Calculated properties

diethylzinc (DEZ) adsorbed on a bare Ru(0001) slab, coverage 0.63 per nm², reacted: split into ZnC2H5 (on Ru) and C2H5 (on Ru), 1 Zn-C bond opened by r²SCAN+rVV10 → shortest bond from adsorbate Zn to surface Ru 2.64 Å, shortest bond from adsorbate C to surface Ru 2.17 Å, shortest bond from adsorbate H to surface Ru 1.94 Å